diffusion of the substitutional W–Ni-vacancy pair along the Σ3 (111)[1-10] STGB of CsCl-type NiAl by DFT-r2SCAN (remark: not checked against measurements) => energy of the defect at the boundary minus that of the same defect in bulk NiAl -0.60 eV